{"compound": "FeO(ClO4)", "space_group": "C2/c", "method": "r2SCAN+U+rVV10", "volume per atom [Å³/atom]": 12.9}